Calculated properties

* antiperovskite Ti3InC [Pm-3m]: GGA-PBEsol lattice constant a 4.200 Å, density 6.062 g/cm³, mean distance to the nearest neighbour 2.274 Å; vs expt.: a = 4.207 Å (perovskite, carbon content approximate)
* trigonal Ta2TiC3 [P-3m1], -3% [0001] uniaxial strain: GGA-PBEsol lattice constant a 3.139 Å, lattice constant c 7.368 Å, density 11.77 g/cm³, mean distance to the nearest neighbour 2.183 Å, shortest distance from C to its first shell of neighbours 2.170 Å, longest distance from C to its first shell of neighbours 2.212 Å
* trigonal WMoSe3Te [P3m1]: rev-vdW-DF2 lattice constant a 3.361 Å, lattice constant c 13.29 Å, density 8.227 g/cm³, mean distance to the nearest neighbour 2.579 Å, shortest distance from Te to its first shell of neighbours 2.720 Å, longest distance from Te to its first shell of neighbours 2.720 Å
* monoclinic Ag2In [Cm], biaxially strained by +2.4% in the (001) plane: r²SCAN lattice constant a 14.81 Å, lattice constant b 3.228 Å, lattice constant c 4.922 Å, density 9.386 g/cm³, mean distance to the nearest neighbour 2.927 Å, shortest distance from In to its first shell of neighbours 2.901 Å
* monoclinic SnSSe [P21/m], biaxially strained by +0.8% in the (100) plane: PBE+D3(BJ) lattice constant a 5.866 Å, lattice constant b 3.788 Å, lattice constant c 6.544 Å, density 5.247 g/cm³, mean distance to the nearest neighbour 2.640 Å, shortest distance from Sn to its first shell of neighbours 2.598 Å
* rhombohedral Si2CGe [R3m], biaxially strained by -0.8% in the (0001) plane: GGA-PBE lattice constant a 3.420 Å, lattice constant c 18.02 Å, density 3.841 g/cm³, mean distance to the nearest neighbour 2.041 Å, shortest distance from Si to its first shell of neighbours 1.913 Å, longest distance from Si to its first shell of neighbours 2.046 Å
* AuGaTe2 [P4/nmm]: GGA-PBE lattice constant a 4.137 Å, lattice constant c 11.62 Å, density 8.716 g/cm³, mean distance to the nearest neighbour 2.888 Å, shortest distance from Ga to its first shell of neighbours 2.873 Å, longest distance from Ga to its first shell of neighbours 2.925 Å
* monoclinic Sc2InGaN4 [P21/m], biaxially strained by -0.8% in the (001) plane: GGA-PBEsol lattice constant a 5.406 Å, lattice constant b 3.128 Å, lattice constant c 10.50 Å, density 6.257 g/cm³, mean distance to the nearest neighbour 2.185 Å, shortest distance from In to its first shell of neighbours 2.266 Å